Calculated properties

NiNb$_{2}$S$_{5}$ (space group Cmcm) was studied in r2SCAN+rVV10, where its volume equals 19.7 Å³/atom.